Formula	Symmetry	System	Method	Remark	Result
bare (0001) face of ruthenium	-	reaction Zr(NMe2)4 → C8H23N4Zr* + H* (by C-H scission; Zr(NMe2)4 = tetrakis(dimethylamido)zirconium), slab cell with a surface area of 1.01 nm²	r2SCAN+rVV10	crowded by its periodic images	Bader net atomic charge of the reacting Ru at the saddle point 0.04 e; Bader net atomic charge of the reacting C at the saddle point 0.23 e; Bader net atomic charge of the reacting H at the saddle point -0.04 e
Cu2HfIn	Fm-3m, #225	-	GGA-PBEsol	not checked against measurements	electron-phonon coupling strength λ 0.290; transport electron-phonon coupling constant λ_tr 0.336; ω_ln (log-averaged phonon frequency) 11.7 meV